Simulation summary

[r2SCAN+rVV10] a free-standing (010) film of 6 cation layers cut from polar orthorhombic (Pca21) Hf0.5Zr0.5O2, polar axis c, Hf and Zr in alternate planes, with 1 HCl taken up on each face per 27 Å² cell (remark: not checked against measurements): mean surface M–(μ_2-OH) distance = 2.12 angstrom, mean QTAIM charge of surface OH with 2 nearest-neighbour cations = -0.67 e
[r2SCAN+rVV10] isolated slab with 8 metal-atom layers built from bulk ferroelectric Pca21 HfO₂ in the (111) orientation, c-axis polarization, per 45 Å² cell: 1 extra OH⁻ on the positive side, 1 extra H⁺ on the negative side (remark: not checked against measurements): mean distance from OH to its 2 neighboring cations at the surface with negative polarization charge = 2.19 angstrom, mean Bader charge of μ_2-OH on the face at the negative end of the polarization = -0.70 e
[r2SCAN+rVV10] isolated slab with 6 metal-atom layers built from bulk ferroelectric Pca21 ZrO₂ in the (111) orientation, bulk P ∥ c, 1×2 cell, 2 × [OH⁻(ads) on the +P face, H⁺(ads) on the −P face] per 92 Å² cell (remark: not checked against measurements): avg. OH–cation bond length (CN 2, positive polar face) = 2.25 angstrom, average net Bader charge of 2-fold cation-coordinated OH at the positive polar surface = -0.70 e
[r2SCAN+rVV10] freestanding (110)-oriented rutile GeO₂ (P42/mnm) film 4 cation layers thick, double-sided adsorption, 5 H₂O per side per (2×1) cell of 36 Å² (remark: not checked against measurements): mean surface M–(μ_2-OH) distance = 1.93 angstrom, mean QTAIM charge of surface OH with 2 nearest-neighbour cations = -0.64 e, average QTAIM charge of surface H₂O without cation coordination = 0.00 e, ⟨M–H₂O⟩ bond length for surface H₂O on 1 metal center = 1.96 angstrom, ⟨q_Bader⟩ of μ_1-H₂O at the surface = 0.04 e
[r2SCAN+rVV10] free-standing β-Ga₂O₃ (001) slab (C2/m phase) with 6 cation layers, orientation referred to a 12.2 Å × 3.0 Å × 5.8 Å cell, 2×1 periodic cell, after adsorption of 2 H₂O per 37 Å² on each face (remark: not checked against measurements): mean surface M–(μ_2-OH) distance = 1.93 angstrom, mean QTAIM charge of surface OH with 2 nearest-neighbour cations = -0.65 e